Pm-3m ScPd3(100)/Fd-3m ZnGa2O4(100) | r2SCAN+rVV10 with HSE06 band edges (remark: this method failed a lab check: a barrier's change between two metals on one substrate) | electron barrier height 1.17 eV | hole barrier height 3.25 eV
P63mc MoN(11-20)/Cm AlGa3N4(010) [wurtzite (11-20)] | r2SCAN+rVV10 with HSE06 band edges (remark: this method failed a lab check: a barrier's change between two metals on one substrate) | electron barrier height 0.88 eV | hole barrier height 2.85 eV
P6/mmm CoSn(10-10) on Fm-3m BaSe(100) | r2SCAN+rVV10 with HSE06 band edges (remark: this method failed a lab check: a barrier's change between two metals on one substrate) | electron barrier height 0.67 eV | hole barrier height 1.99 eV
P63/mmc Zn(0001)/I-42d CuGaSe2(101) | r2SCAN+rVV10 with HSE06 band edges (remark: this method failed a lab check: a barrier's change between two metals on one substrate) | electron barrier height 0.40 eV | hole barrier height 0.97 eV
interface of Ti3SiC2(0001) on 4H-SiC(0001) | HSE06 (remark: the cell has a built-in field; an idealized interface; the same calculation in r2SCAN failed its lab check on Si and Ge) | n-type Schottky barrier height 1.17 eV | SBH for holes 1.96 eV
P42/mnm CoGa3(100)/Pbcn MgTe2O5(110) | r2SCAN+rVV10 with HSE06 band edges (remark: this method failed a lab check: a barrier's change between two metals on one substrate) | electron barrier height 1.47 eV | hole barrier height 1.80 eV
VRh contact to 4H-SiC(0001) | r2SCAN with HSE06 band edges (remark: this method failed its lab check) | electron barrier height 1.55 eV | hole barrier height 1.59 eV
MgGa2 contact to 6H-SiC(000-1) | r2SCAN with HSE06 band edges (remark: this method failed its lab check) | electron barrier height 1.88 eV | hole barrier height 1.03 eV